Computed values

Ga2V2O7 in C2/m, (110) surface, 4.9 Å film
functional: r²SCAN
magnetic moment: 0.2 Bohr magnetons per atom

orthorhombic Ga1 N1 O2 Zn2 in Cmc2_1, orthorhombic, (100)-oriented surface, 4.8 Å thick film
functional: HSE06
calculated band-gap energy: 3.0 eV

orthorhombic Br5 Cs2 I1 K4 in Cmmm, orthorhombic
functional: r²SCAN
V/N: 43 Å^3/atom

cubic titanium ruthenium iron germanide (TiRuFeGe) in F-43m, cubic, Si substitutional on Ge (Si_Ge), sublattice concentration 1/8
functional: HSE06
substitution energy E_sub: -0.8 eV

Tl3In5Te4 in P3m1
functional: PET-OMAD-S (machine-learned potential)
polycrystalline shear modulus in the Voigt-Reuss-Hill approximation: 12.56 GPa
VRH Young's modulus: 32.40 GPa
maximum phonon frequency at Γ (simulation cell): 115.1 cm⁻¹
E_mix (ref. In2Te and Tl2Te, both P-3m1): 6.672 meV/atom
Poisson's ratio from the Hill-averaged bulk and shear moduli: 0.290
longitudinal sound speed in the polycrystalline material: 2.370 km s⁻¹

monoclinic CrFe2Pd8 intermetallic in C2/m, monoclinic
functional: r²SCAN
remark: not the ground state
calculated band-gap energy: 0.0 eV

NiV2O6 in Amm2
functional: HSEsol
calculated band-gap energy: 3.1 eV

Cs3Rb2AuBi2 in R-3m
functional: optB88-vdW
remark: doubtful
hole eff. mass (directional harmonic avg.): 0.893 m_e

BaAg2SnS2Se2 in C2, (100) surface, 8.2 Å film
functional: r²SCAN
E_surf: 0.3 J m-2

Nb4W3 intermetallic, (0001)-cut slab, thickness ≈ 13 Å, indexed as {111} in the underlying cubic cell, Cr substituted for the outermost W
functional: vdW-DF-cx
remark: doubtful
near-Fermi-level density of states (DOS, window half-width ≈ 0.2 eV): 0.922 states/eV per atom

TiTa2C2 in C2/c, N substituting for C, 1 in 12
functional: HSE06
near-Fermi-level density of states (DOS, window half-width ≈ 0.4 eV): 0.397 states/eV per atom

hexagonal tungsten titanium molybdenum telluride (WTiMo2Te8) in P-6m2, hexagonal, Sb substitutional on Te (Sb_Te) (site 1 of 4), sublattice concentration 1/24
functional: HISS
near-Fermi-level density of states (DOS, window half-width ≈ 0.4 eV): 0.191 states/eV per atom

Nb5In2 in C2/m, (100) surface, 14.9 Å film
functional: GAM
electron work function: 3.6 eV

LiNbO3-type zinc metatitanate in R3c, rhombohedral, Rh substitutional on Zn (Rh_Zn), sublattice concentration 1/8
functional: r2SCAN+D3(BJ)-ATM
substitution energy E_sub: 3.1 eV

La2AgCu in Pmc21, (110) surface, 3.7 Å film
functional: WC
near-Fermi-level density of states (DOS, window half-width ≈ 0.2 eV): 1.504 states/eV per atom

full-Heusler MnRu2Sb, Fe substitutional on Mn (Fe_Mn), sublattice concentration 1/8
functional: HSE12s
near-Fermi-level density of states (DOS, window half-width ≈ 0.4 eV): 0.273 states/eV per atom
spin polarization near the Fermi level: 43.54 %
total spin magnetic moment of the cell: 34.77 μ_B
maximum spin magnetic moment on a single atom: 4.328 μ_B